* gas-phase dissociative ionization e⁻ + InMe2(vinyl) → InMe(vinyl)⁺ + CH3 + 2 e⁻: PBE0-D3(BJ)//ωB97X-D3(BJ) (remark: not checked against measurements) 0 K thermochemical threshold energy 8.50 eV
* rutile phase of TiO2, (111)-oriented film strained by 50% of its lattice mismatch with RuO2, C2/m phase: DFT-PBEsol (remark: not checked against measurements) minimum Γ-point optical phonon wavenumber (24-atom cell, without LO/TO splitting) 20 cm^-1, highest zone-centre optical phonon frequency in the 24-atom cell without LO-TO splitting 809 cm^-1
* gallium- and fluorine-doped tetragonal ZrO2 (space group P42/nmc) with Ga on 12.5% of the cation sites and F on 6.25% of the anion sites, fully relaxed, single Zr28Ga4O60F4 SQS: HSE06 on r2SCAN+rVV10 geometries (remark: the same calculation in r2SCAN+rVV10 missed its lab check) energy relative to the polar orthorhombic Pca2_1 phase -6.5 meV per formula unit
* In-Ga-Zn oxide (amorphous, 1:1:2 metal atomic ratio), O atom (bonded to 2 In and 2 Zn; 3.78 Å from the defect) at an O vacancy holding two H (charge +2; as one H on metal and a hydroxyl; the missing O was bonded to 1 In and 3 Zn; nearest metals Zn at 2.0 Å, Zn at 2.0 Å, In at 2.1 Å, Zn at 2.4 Å and Zn at 3.6 Å): DFT-r2SCAN (remark: not checked against measurements; a learned potential made the glass; without the cell's charged background, about 0.2 eV higher per unit of positive charge; with the core hole its sign may differ) O 1s XPS binding energy shift (initial-state approximation) referenced to the mean of all O sites in the defect-free film -0.21 eV, initial-state ΔBE(O 1s) vs. the same atom without the defect 0.16 eV
* In2RhBa (Cmcm, no. 63), crystal structure from r2SCAN, cell edges a, c, b in order of increasing length: LAK ballistic conductance per unit area across the (111) plane 0.400 ×10¹⁵ S/m²
* fluorinated (-111) surface of monoclinic ZrO2 with 18.0 F atoms per nm², ligand transfer F* + HCl → Cl* + HF, which hands Cl to a top Zr atom (originally bonded to 5 F and 3 O), 1.33 nm² surface cell: ωB97M-V//r2SCAN+rVV10 (remark: not checked against measurements; the starting site has a lower form; the surface is metastable, as it has a lower form) E_ads before reaction (negative = bound) -0.38 eV
* Al2Cu (I4/mcm, no. 140), freestanding (110) thin film (t = 0.99 nm), 9 atomic layers, Al termination on both faces, as-cut d12 = 1.35 Å to the subsurface Al layer, ordered H overlayer on the top face, coverage 4.9 atoms nm⁻², T = 300 K, I ∥ [001]: PBEsol on rescaled r2SCAN geometries (remark: not checked against measurements) width-normalised ballistic conductance for a chemical potential shift of -0.2 eV 8.00 G₀/nm, width-normalised ballistic conductance for a chemical potential shift of -0.1 eV 8.84 G₀/nm, width-normalised ballistic conductance for a chemical potential shift of +0.1 eV 7.50 G₀/nm, width-normalised ballistic conductance for a chemical potential shift of +0.2 eV 6.67 G₀/nm
* clean ruthenium (0001) surface, tetrakis(dimethylamido)hafnium adsorbed on a full inhibitor layer of 2,2,6,6-tetramethyl-3,5-heptanedione (enol) (bound by Hthd → C11H19O2* + ½ H2; 1.9 per nm²), less one molecule per cell,, 1.57 nm² surface unit cell, gas-phase pressure of 10 Pa: transition-state theory on r2SCAN+rVV10 (remark: not checked against measurements; with estimated vibrations) log₁₀ of the equilibrium fractional surface coverage of the undissociated molecule at 250 °C, reactions excluded -7.3
* (La, Mo) co-doped monoclinic HfO2 (P21/c) with 12.5% La and 6.25% Mo on the cation sites, fully relaxed, single Hf26La4Mo2O64 SQS: DFT-PBEsol (remark: not checked against measurements; the monoclinic phase is strongly distorted) smallest pseudocubic lattice constant 5.152 Å, intermediate pseudocubic lattice parameter 5.188 Å, longest pseudocubic lattice constant 5.446 Å
* the gas-phase dissociative ionization e⁻ + Sr(allyl)2 → Sr(allyl)⁺ + allyl + 2 e⁻: PBE0-D3(BJ)//ωB97X-D3(BJ) (remark: not checked against measurements) 0 K thermochemical threshold energy 7.27 eV
* AlRu (Pm-3m, no. 221), Ag_Ru: PBEsol + defect scattering theory (remark: not checked against measurements) dρ_0/dc (c → 0) 3.42 μΩ cm per at.%
* methylated amorphous SiO2 (a model of SiOCH), with 2.8 Si-CH3 and 1.4 OH per nm², reaction O-H* + MoOCl4 → O-MoOCl3* + HCl, 1.45 nm² cell, gas at 10 Pa: transition-state theory on optB88-vdW//r2SCAN+rVV10 (remark: r2SCAN+rVV10 missed its lab check on sticking probabilities; one patch of a glass that a learned potential made; the slab may have a lower form) log10 of net reaction events per site per second at 150 °C, disregarding competing reactions 1.9, log10 of net reaction events per site per second at 250 °C, disregarding competing reactions 1.3, log10 of net reaction events per site per second at 350 °C, disregarding competing reactions 1.0, log10 of net reaction events per site per second at 450 °C, disregarding competing reactions 0.8
* In-Ga-Zn oxide (amorphous, 2:1:1 metal atomic ratio), O atom (bonded to 3 In and 1 Ga; 2.81 Å from the defect) at an O vacancy holding one H (charge -1; as H on metal; the missing O was bonded to 2 In and 2 Zn; nearest metals Zn at 1.5 Å, In at 2.1 Å, In at 2.2 Å, Zn at 2.4 Å and In at 3.4 Å): HSE06 on r2SCAN geometries (remark: such values missed their lab check; a learned potential made the glass; it may ionize in a larger cell; metals trap two of the electrons, and in HSE06 such forms are almost never as stable as charge +1) C_Q(¹⁷O) -3.80 MHz
* polar Pca2₁ ZrO2 containing Cr on 12.5% of cation sites together with compensating O-site vacancies on 3.12% of O sites, stress-free, single Zr28Cr4O62 special quasirandom structure, collective polarization reversal through the nonpolar tetragonal intermediate: r2SCAN+rVV10 (remark: this method missed its lab check; the tetragonal structure is distorted; real films switch at far lower fields) forward intrinsic coercive field (maximum-slope estimate from the switching path) 29.7 MV/cm, Ec,int from the path's maximum slope, backward direction 25.8 MV/cm
* conversion of aqueous [Mg(H2O)6]²⁺ to [Mg(NO3)(H2O)5]⁺ by uptake of NO3⁻ and loss of H2O, ligand, in any protonation state: nitrate: PBE0-D3(BJ)/SMD//B3LYP-D4 with 12 explicit outer waters (remark: the same calculation in ωB97M-V/SMD missed its lab check; the method's mean absolute error on like measurements is 2.2 log units) log10 of the complex formation constant at 25 °C 0.3
* gas-phase dissociative attachment (e + Ru(CO)3(N2) → CO + Ru(CO)2(N2)⁻): B2GP-PLYP-D3(BJ)//ωB97X-D3(BJ) (remark: not checked against measurements) 0 K thermochemical threshold energy 0.10 eV
* Ir(111)-(2×2) with 0.25 ML of O in fcc sites, Si atom (in ClHSi; bonded to H and Cl, and to O and Ir of the surface) of reacted SiH2Cl2 (split into ClHSi (on Ir and O), OH (with O from the slab, with no bond to the surface) and Cl (on Ir)), surface concentration Γ = 0.98 nm⁻²: r2SCAN ΔSCF on r2SCAN+rVV10 geometries (remark: its lab check passed, but had no case like this; other products may be lower) Si 2p3/2 binding energy (referenced to the Fermi level, calibrated to one measured line) 100.38 eV
* amorphous Ta2O5 with 4.7 OH per nm², reaction MoCl5 → MoCl4* + Cl* at a full inhibitor layer of acetic acid (bound by AcOH + OH* → C2H3O2* + H2O; 3.9 per nm²), less one molecule per cell,, 1.27 nm² cell, gas at 10 Pa: transition-state theory on HSE06-D3(BJ)//r2SCAN+rVV10 (remark: not checked against measurements; in the adsorbed product the ligand only bridges to the surface; one patch of a glass that a learned potential made; the product can fall back, so it assumes a further step that takes 1 s; the slab has a lower form; with estimated vibrations) log10 of net reaction events per site per second at 250 °C, disregarding competing reactions -5.6, log10 of net reaction events per site per second at 400 °C, disregarding competing reactions -4.4, log10 of net reaction events per site per second at 550 °C, disregarding competing reactions -5.5
* the transition state of the gas-phase protolysis Ti(N(CH3)2)4 + NH3 → Ti(N(CH3)2)3(NH2) + HN(CH3)2, singlet path: ωB97X-D3(BJ) magnitude of ν_imag 1274 cm^-1, sum of Hirshfeld charges on the atoms of the first reactant 0.03 e
* the reaction cyclo[CH2CH2CH2CH2CH2]* → cyclo[CH2CH2CH2CH2CH]* + H* on Si-terminated TaSi2(10-12): r2SCAN+rVV10//rev-vdW-DF2 (remark: the same calculation in rev-vdW-DF2 missed its lab check; the barrier may be too low, as DFT didn't follow the whole path) ETS − EIS, with the adsorbed reactant as initial state 1.22 eV, saddle-point energy with respect to the gaseous reactant 0.79 eV
* Cl/Si(001)-(2×1), reaction SiH4(g) + Cl* → H* + SiH3Cl(g) (exchange with a surface group; the two bonds swap partners) at a surface Ge atom next to Ge, 2.36 nm² surface cell: ωB97M-V//r2SCAN+rVV10 (remark: not checked against measurements; a higher saddle may lie on the way; includes a rearrangement after desorption; other bonds change too; the saddle covers only a later part of the step) max(Ej − Ei) over all states i and later states j of the reaction path, including the desorbed state 1.36 eV
* an O vacancy holding two H in amorphous In-Ga-Zn oxide (In:Ga:Zn = 10:1:1), mean over sites: DFT-HSE06 (remark: a learned potential made the glass; not checked against measurements; in r2SCAN it would probably ionise first at some sites; a larger cell would probably lower r2SCAN's barrier at most sites) lowest energy barrier for converting two metal-bonded hydrogen atoms into one metal-bonded hydrogen and a hydroxyl group in a single hop (charge state 0) 1.46 eV
* h-BN-like AlN with 25% Sc substitution on the cation sublattice, layers constrained to be planar, epitaxially strained to the (0001) plane of the wurtzite phase at -3% biaxial strain, single Al36Sc12N48 SQS: DFT-PBEsol (remark: not checked against measurements) a 3.130 Å, lattice constant c 4.603 Å
* clean molybdenum (110) surface, reaction MoCl5 → MoCl4* + Cl* at a full inhibitor layer of methanethiol (bound by MeSH → CH3S* + ½ H2; 7.8 per nm²), less one molecule per cell,, 1.54 nm² surface unit cell, gas-phase pressure of 10 Pa: transition-state theory on rev-vdW-DF2//r2SCAN+rVV10 (remark: not checked against measurements; each molecule is taken to wait as the bound ion; from a constrained structure, not a true saddle; the adsorbed precursor is ionized, so this holds only at about one per cell; the inhibitors move aside, over an unknown barrier; the product can fall back, so it assumes a further step that takes 1 s; with estimated vibrations) log10 of net reaction events per site per second at 250 °C, disregarding competing reactions -7.7, log10 of net reaction events per site per second at 400 °C, disregarding competing reactions -6.3, log10 of net reaction events per site per second at 550 °C, disregarding competing reactions -6.5
* aqueous [CrF3(H2O)2]⁻, square pyramidal, quintet: B3LYP-D4/C-PCM with 12 explicit outer waters av. Cr–F bond distance 1.978 Å, d_avg(Cr–OH₂) 2.316 Å, number of hydrogen bonds accepted from the solute by outer-shell water molecules 4, total number of HBs accepted from the outer solvating waters 8
* polar orthorhombic (Pca21) HfO2 with Ce on 12.5% of the cation sites, with the dopants filling adjacent cation planes in turn, normal to the polar phase's c axis, stress-free, Hf28Ce4O64 cell, single domain, axis 1 the long one and 3 along the polarization as counted from fluorite: DFT-PBEsol (remark: not checked against measurements) C11 360 GPa, C22 387 GPa, C33 375 GPa, C23 136 GPa, C13 119 GPa, C12 151 GPa
* amorphous In-Ga-Zn oxide (In:Ga:Zn = 3:1:2), Zn atom (neighbours O at 1.89, 1.97 and 2.07 Å; H at 1.62 Å; nearest metal Zn at 2.62 Å; 1.62 Å from the defect) at an O vacancy holding two H (charge 0; as two H on metals; the missing O was bonded to 2 In, 1 Ga and 1 Zn; nearest metals In at 2.1 Å, In at 2.1 Å, Ga at 2.3 Å, Zn at 2.8 Å and Ga at 3.3 Å): LAK on r2SCAN geometries (remark: such values missed their lab check; a learned potential made the glass; includes a lasting rearrangement of the glass) zinc-67 quadrupolar coupling C_Q 36.1 MHz, quadrupolar asymmetry parameter ηQ 0.24
* La-doped monoclinic HfO2 (P21/c) with La on 6.25% of cation sites and charge-compensating vacancies on 1.56% of O sites, εxx = εyy = -2% referred to the polar phase's (001) plane, this phase's own lowest-energy orientation, one SQS realization, Hf30La2O63: r2SCAN+rVV10 (remark: not checked against measurements) direction-averaged clamped-strain static permittivity 17.3, static εzz at fixed strain, z along the film normal, the long axis along z and the twofold axis normal to z 15.5, mean high-frequency relative permittivity 4.62, smallest principal value of εr^S (static) 15.0, middle eigenvalue of the static dielectric tensor at fixed strain 18.1, maximum principal static dielectric constant, strain-clamped 18.8
* gas-phase bond fission of SnF2Cl2 yielding SnFCl2 + F: ωB97M-V//ωB97X-D3(BJ) (remark: not checked against measurements) D_0 4.59 eV
* monoclinic HfO2 (P21/c, no. 14), Si_Hf-Va_O complex, charge -1, spin 1/2, on the O site with 3 Hf at a mean 2.08 Å, about C1 symmetry, nucleus: O with 1 Si at 1.74 Å and 2 Hf at 2.09 to 2.13 Å, 1.74 Å from the atom with the most spin: PBEsol on HSE06 geometries ¹⁷O isotropic hyperfine coupling constant -6.64 MHz, ¹⁷O anisotropic HFCC A_aniso (A∥ = A_iso + 2A_aniso) -2.47 MHz, integrated spin magnetization in the atom's Voronoi volume 0.030 electrons
* two-atom system of uncharged Li and Si in free space, ΔE = E_pair − ΣE_atom, lowest electronic state identified: scalar-relativistic CCSD(T) (remark: not checked against measurements) interaction energy at a separation of 2 Å -1.357 eV
* c-Si, C_Si-Ni_i complex, charge 0, atom: Si with 1 C at 2.00 Å, 1 Ni at 2.26 Å and 3 Si at 2.39 to 2.49 Å, 2.0 Å from the defect: HSE06 ΔSCF on r2SCAN geometries (remark: such values missed their lab check; one k-point can split like atoms by about 0.3 eV; the frozen core may make Si's shifts 10 to 20% too large) Si 2p binding energy shift with respect to the pristine bulk 0.64 eV